DFT results

Compound	Space group	System	Method	Remark	A_iso(¹⁷⁷Hf) [MHz]	Axial part (A∥ − A_iso)/2 of the ¹⁷⁷Hf hyperfine tensor [MHz]
polar orthorhombic hafnium(IV) oxide	Pca2₁, orthorhombic	substitutional W impurity at the Hf site (W_Hf), charge 0, spin 1, about C1 symmetry, nucleus: Hf with 7 O at 2.04 to 2.25 Å, 3.51 Å from the atom with the most spin	hybrid DFT (HSE06)	hardly checked against measurements for such a metal; the electron may be partly the host's own; the isotropic part lacks core polarization	5.60	0.34